First-principles data

Formula & Theory & Remark & Result \\
\hline
HgxCd1−xTe (x = 0.375)–MgTe heterointerface, pseudomorphic on Zn0.0625Cd0.9375Te(001) & HSE06 with spin–orbit coupling & - & CBO (MgTe − Hg0.375Cd0.625Te) 1.484 eV; VBO (Hg0.375Cd0.625Te − MgTe) 0.879 eV; calculated bandgap of Hg0.375Cd0.625Te 0.599 eV; calculated bandgap of MgTe 2.962 eV \\
InAs0.0625P0.9375/In0.5625Ga0.4375As on InP(110) & HSE06 with spin–orbit coupling & - & CBO (In0.5625Ga0.4375As − InAs0.0625P0.9375) -0.299 eV; VBO (InAs0.0625P0.9375 − In0.5625Ga0.4375As) -0.406 eV; calculated bandgap of InAs0.0625P0.9375 1.313 eV; calculated bandgap of In0.5625Ga0.4375As 0.608 eV \\
Ba0.5Sr0.5Ti0.5Ge0.5O3–AgTaO3 heterointerface, pseudomorphic on AgTaO3(001) & a dielectric-dependent hybrid with spin–orbit coupling & this method failed a lab check: barrier for electrons & CBO (AgTaO3 − Ba0.5Sr0.5Ti0.5Ge0.5O3) -0.695 eV \\
Si0.28125Ge0.71875/Si on Si0.21875Ge0.78125(001) & HSE06 with spin–orbit coupling & - & CBO (Si − Si0.28125Ge0.71875) -0.659 eV; VBO (Si0.28125Ge0.71875 − Si) 0.371 eV; calculated bandgap of Si0.28125Ge0.71875 0.898 eV; calculated bandgap of Si 0.610 eV \\
Si1−xGex (x = 0.3125)–Ge1−xSnx (x = 0.03125) heterointerface, pseudomorphic on Si0.0625Ge0.9375(001) & HSE06 with spin–orbit coupling & - & CBO (Ge0.96875Sn0.03125 − Si0.6875Ge0.3125) 0.475 eV; VBO (Si0.6875Ge0.3125 − Ge0.96875Sn0.03125) -0.471 eV; calculated bandgap of Si0.6875Ge0.3125 0.607 eV; calculated bandgap of Ge0.96875Sn0.03125 0.610 eV \\
In0.0625Ga0.9375N/Al0.5625Ga0.4375N on GaN(0001) & HSE06 with spin–orbit coupling & - & CBO (Al0.5625Ga0.4375N − In0.0625Ga0.9375N) 0.826 eV; calculated bandgap of In0.0625Ga0.9375N 2.962 eV; calculated bandgap of Al0.5625Ga0.4375N 4.217 eV \\
AgTaO3–CaHfO3 heterointerface, pseudomorphic on SrTiO3(001) & a dielectric-dependent hybrid with spin–orbit coupling & this method failed a lab check: barrier for electrons & CBO (CaHfO3 − AgTaO3) 2.540 eV \\
In0.8125Al0.1875Sb/InAs0.1875Sb0.8125 on In0.8125Al0.1875Sb(001) & HSE06 with spin–orbit coupling & a layer has next to no gap & CBO (InAs0.1875Sb0.8125 − In0.8125Al0.1875Sb) -0.439 eV; VBO (In0.8125Al0.1875Sb − InAs0.1875Sb0.8125) -0.023 eV; calculated bandgap of In0.8125Al0.1875Sb 0.423 eV; calculated bandgap of InAs0.1875Sb0.8125 -0.038 eV \\
In0.6875Al0.25Ga0.0625P–InxAl1−xAs (x = 0.5) heterointerface, pseudomorphic on InP(110) & HSE06 with spin–orbit coupling & - & CBO (In0.5Al0.5As − In0.6875Al0.25Ga0.0625P) 0.016 eV; VBO (In0.6875Al0.25Ga0.0625P − In0.5Al0.5As) -0.220 eV; calculated bandgap of In0.6875Al0.25Ga0.0625P 1.623 eV; calculated bandgap of In0.5Al0.5As 1.420 eV \\
LaAlxY1−xO3 (x = 0.75)–KNbO3 heterointerface, pseudomorphic on LaAl0.75Y0.25O3(001) & a dielectric-dependent hybrid with spin–orbit coupling & this method failed a lab check: barrier for electrons & CBO (KNbO3 − LaAl0.75Y0.25O3) -3.413 eV \\
In0.5625Al0.4375As0.625P0.375–InxAl1−xAs (x = 0.6875) heterointerface, pseudomorphic on InP(001) & HSE06 with spin–orbit coupling & - & CBO (In0.6875Al0.3125As − In0.5625Al0.4375As0.625P0.375) -0.337 eV; VBO (In0.5625Al0.4375As0.625P0.375 − In0.6875Al0.3125As) -0.231 eV; calculated bandgap of In0.5625Al0.4375As0.625P0.375 1.572 eV; calculated bandgap of In0.6875Al0.3125As 1.003 eV \\
AlxGa1−xSb (x = 0.3125)–In0.25Al0.75As0.375Sb0.625 heterointerface, pseudomorphic on GaSb(001) & HSE06 with spin–orbit coupling & - & CBO (In0.25Al0.75As0.375Sb0.625 − Al0.3125Ga0.6875Sb) 0.040 eV; VBO (Al0.3125Ga0.6875Sb − In0.25Al0.75As0.375Sb0.625) 0.375 eV; calculated bandgap of Al0.3125Ga0.6875Sb 0.984 eV; calculated bandgap of In0.25Al0.75As0.375Sb0.625 1.398 eV \\
InxAl1−xAs (x = 0.5625)–InP heterointerface, pseudomorphic on InP(001) & HSE06 with spin–orbit coupling & - & CBO (InP − In0.5625Al0.4375As) -0.139 eV; VBO (In0.5625Al0.4375As − InP) 0.230 eV; calculated bandgap of In0.5625Al0.4375As 1.293 eV; calculated bandgap of InP 1.384 eV \\
Zn0.9375Cd0.0625Se/ZnS0.1875Se0.8125 on ZnSe(110) & HSE06 with spin–orbit coupling & - & CBO (ZnS0.1875Se0.8125 − Zn0.9375Cd0.0625Se) 0.025 eV; VBO (Zn0.9375Cd0.0625Se − ZnS0.1875Se0.8125) 0.106 eV; calculated bandgap of Zn0.9375Cd0.0625Se 2.235 eV; calculated bandgap of ZnS0.1875Se0.8125 2.366 eV \\
GaAs–GaAs1−xPx (x = 0.5) heterointerface, pseudomorphic on GaAs(001) & HSE06 with spin–orbit coupling & - & CBO (GaAs0.5P0.5 − GaAs) 0.285 eV; VBO (GaAs − GaAs0.5P0.5) 0.144 eV; calculated bandgap of GaAs 1.304 eV; calculated bandgap of GaAs0.5P0.5 1.734 eV \\
Al0.0625Ga0.9375Sb/Al0.375Ga0.625Sb on Al0.0625Ga0.9375Sb(001) & HSE06 with spin–orbit coupling & - & CBO (Al0.375Ga0.625Sb − Al0.0625Ga0.9375Sb) 0.291 eV; VBO (Al0.0625Ga0.9375Sb − Al0.375Ga0.625Sb) 0.133 eV; calculated bandgap of Al0.0625Ga0.9375Sb 0.637 eV; calculated bandgap of Al0.375Ga0.625Sb 1.061 eV \\
ZnS1−xTex (x = 0.4375)–MgS heterointerface, pseudomorphic on GaAs(001) & HSE06 with spin–orbit coupling & - & CBO (MgS − ZnS0.5625Te0.4375) 0.233 eV; VBO (ZnS0.5625Te0.4375 − MgS) 2.102 eV; calculated bandgap of ZnS0.5625Te0.4375 2.200 eV; calculated bandgap of MgS 4.534 eV \\
Ge–In0.5625Ga0.4375P0.875Sb0.125 heterointerface, pseudomorphic on GaAs(110) & HSE06 with spin–orbit coupling & this method failed a lab check: barrier for electrons & CBO (In0.5625Ga0.4375P0.875Sb0.125 − Ge) 0.141 eV \\
GaAs1−xSbx (x = 0.4375)–GaAs1−xSbx (x = 0.25) heterointerface, pseudomorphic on InP(001) & HSE06 with spin–orbit coupling & - & CBO (GaAs0.75Sb0.25 − GaAs0.5625Sb0.4375) -0.142 eV; VBO (GaAs0.5625Sb0.4375 − GaAs0.75Sb0.25) 0.051 eV; calculated bandgap of GaAs0.5625Sb0.4375 0.690 eV; calculated bandgap of GaAs0.75Sb0.25 0.600 eV \\
Al0.5Ga0.5As0.875P0.125–GaAs heterointerface, pseudomorphic on GaAs(001) & HSE06 with spin–orbit coupling & - & CBO (GaAs − Al0.5Ga0.5As0.875P0.125) -0.291 eV; VBO (Al0.5Ga0.5As0.875P0.125 − GaAs) -0.332 eV; calculated bandgap of Al0.5Ga0.5As0.875P0.125 1.928 eV; calculated bandgap of GaAs 1.304 eV \\
AlAs1−xSbx (x = 0.1875)–Ge heterointerface, pseudomorphic on Ge(110) & HSE06 with spin–orbit coupling & this method failed a lab check: barrier for electrons & CBO (Ge − AlAs0.8125Sb0.1875) 0.145 eV \\
AlxGa1−xAs (x = 0.3125)–GaAs heterointerface, pseudomorphic on GaAs(001) & HSE06 with spin–orbit coupling & - & CBO (GaAs − Al0.3125Ga0.6875As) -0.233 eV; VBO (Al0.3125Ga0.6875As − GaAs) -0.181 eV; calculated bandgap of Al0.3125Ga0.6875As 1.718 eV; calculated bandgap of GaAs 1.304 eV \\
InxGa1−xN (x = 0.3125)–GaN heterointerface, pseudomorphic on ZnO(0001) & HSE06 with spin–orbit coupling & - & CBO (GaN − In0.3125Ga0.6875N) 0.746 eV; calculated bandgap of In0.3125Ga0.6875N 1.977 eV; calculated bandgap of GaN 3.036 eV \\
AlxGa1−xN (x = 0.0625)–AlN heterointerface, pseudomorphic on Al0.625Ga0.375N(0001) & HSE06 with spin–orbit coupling & - & CBO (AlN − Al0.0625Ga0.9375N) 1.322 eV; calculated bandgap of Al0.0625Ga0.9375N 3.427 eV; calculated bandgap of AlN 5.426 eV \\
AlxGa1−xAs (x = 0.6875)–InxGa1−xP (x = 0.5625) heterointerface, pseudomorphic on GaAs(001) & HSE06 with spin–orbit coupling & - & CBO (In0.5625Ga0.4375P − Al0.6875Ga0.3125As) -0.186 eV; VBO (Al0.6875Ga0.3125As − In0.5625Ga0.4375P) 0.067 eV; calculated bandgap of Al0.6875Ga0.3125As 1.954 eV; calculated bandgap of In0.5625Ga0.4375P 1.835 eV \\
CdSe1−xTex (x = 0.8125)–MgTe heterointerface, pseudomorphic on CdSe0.0625Te0.9375(001) & HSE06 with spin–orbit coupling & - & CBO (MgTe − CdSe0.1875Te0.8125) 1.213 eV; VBO (CdSe0.1875Te0.8125 − MgTe) 0.601 eV; calculated bandgap of CdSe0.1875Te0.8125 1.146 eV; calculated bandgap of MgTe 2.960 eV \\
Sr0.5Pb0.5HfO3/SrZr0.5Hf0.5O3 on SrZr0.5Hf0.5O3(001) & a dielectric-dependent hybrid with spin–orbit coupling & this method failed a lab check: barrier for electrons & CBO (SrZr0.5Hf0.5O3 − Sr0.5Pb0.5HfO3) 0.682 eV \\
InAs1−xSbx (x = 0.125)–AlSb heterointerface, pseudomorphic on AlAs0.3125Sb0.6875(001) & HSE06 with spin–orbit coupling & - & CBO (AlSb − InAs0.875Sb0.125) 1.243 eV; VBO (InAs0.875Sb0.125 − AlSb) -0.088 eV; calculated bandgap of InAs0.875Sb0.125 0.137 eV; calculated bandgap of AlSb 1.293 eV \\
InxGa1−xP (x = 0.125)–GaAs1−xPx (x = 0.8125) heterointerface, pseudomorphic on AlAs0.0625P0.9375(001) & HSE06 with spin–orbit coupling & - & CBO (GaAs0.1875P0.8125 − In0.125Ga0.875P) 0.014 eV; VBO (In0.125Ga0.875P − GaAs0.1875P0.8125) -0.084 eV; calculated bandgap of In0.125Ga0.875P 2.190 eV; calculated bandgap of GaAs0.1875P0.8125 2.120 eV \\
BaTiO3–KTaxSb1−xO3 (x = 0.75) heterointerface, pseudomorphic on BaTiO3(001) & a dielectric-dependent hybrid with spin–orbit coupling & this method failed a lab check: barrier for electrons & CBO (KTa0.75Sb0.25O3 − BaTiO3) 0.385 eV \\
ZnSe–ZnSe1−xTex (x = 0.125) heterointerface, pseudomorphic on ZnSe(001) & HSE06 with spin–orbit coupling & - & CBO (ZnSe0.875Te0.125 − ZnSe) 0.019 eV; VBO (ZnSe − ZnSe0.875Te0.125) -0.272 eV; calculated bandgap of ZnSe 2.323 eV; calculated bandgap of ZnSe0.875Te0.125 2.071 eV \\
InxAl1−xAs (x = 0.4375)–InxGa1−xP (x = 0.8125) heterointerface, pseudomorphic on In0.8125Ga0.1875P(001) & HSE06 with spin–orbit coupling & - & CBO (In0.8125Ga0.1875P − In0.4375Al0.5625As) -0.268 eV; VBO (In0.4375Al0.5625As − In0.8125Ga0.1875P) 0.182 eV; calculated bandgap of In0.4375Al0.5625As 1.613 eV; calculated bandgap of In0.8125Ga0.1875P 1.527 eV \\